Calculated properties

According to DFT-HSE06, LaYSiO4CN2 (P21/c) has a calculated minimum vertical gap between the valence and conduction bands of 5.30 eV.

According to DFT-r2SCAN, Ti2Ge3Si (Pmma) has a bulk elastic modulus of 122 GPa.